We ran optB88-vdW on Pd_Al in D03 AlCu3 (25% Pd substitution) and found that its DOS within ~0.4 eV of EF is 0.312 states/eV per atom. We ran HSE03 on an Al2Zn4Sc3(001) slab (C2/m, No. 12) (d_slab = 14.5 Å) and found that its DOS within ~0.2 eV of EF is 0.437 states/eV per atom. When LaTeSe2O (P4/nmm, No. 129) is calculated with PBEsol, the heat of formation is -1.61 eV/atom. When W2NbS5Te (Cm, No. 8) is calculated with r²SCAN+D3(BJ), the DOS within ~0.4 eV of EF is 0.360 states/eV per atom. We ran PBEsol on Zr substituting for Ti in TiCo2Al2 (I4/mmm) (1 in 5) (remark: doubtful: the average over energy may be far from the value at the Fermi level itself, and can even change the other way) and found that its DOS within ~0.4 eV of EF is 0.946 states/eV per atom and its spin polarisation of the electronic states near the Fermi level is -30.70 %. We ran HSE06 on V_Ca^0 (next to 6 Au, 2 Ca and 6 Sn) in Sn2Au3Ca2 (C2/m, No. 12) (42-atom cell, chemical potentials of the pure elements) (remark: doubtful: it includes the strain energy of another functional's geometry) and found that its energy of formation is 3.08 eV. When Si6C (R3m, No. 160) is calculated with r2SCAN, the unit cell dimension a is 3.641 Å and the unit-cell parameter c is 63.28 Å. When a Bi2NiZr4(101) slab (I4/mcm, No. 140) (d_slab = 11.5 Å) is calculated with r²SCAN+rVV10, the DOS within ~0.2 eV of EF is 0.884 states/eV per atom. When the (100) surface of SrZn2InGa (I4mm) (4.4 Å film) is calculated with PBEsol, the DOS within ~0.2 eV of EF is 0.659 states/eV per atom. When Ag4Ti (C2/m, No. 12) is calculated with HLE17, the DOS within ~0.4 eV of EF is 0.845 states/eV per atom. When P_As in AuTi4AsN2 (P-6m2, No. 187) (1 out of 4) is calculated with r2SCAN, the substitutional energy is -0.54 eV. We ran PBEsol on As_Te (site 3 of 3) in SnAg2Te3 (Cc, No. 9) (1 out of 18) and found that its substitutional energy is 0.78 eV.